Simulation summary

At the B1WC level, W2STe3 (P-3m1) shows a theoretical band gap of 0.63 eV.
According to rVV10, VTi2S3Se3 (P3m1) has a volume of 20.5 Å³/atom.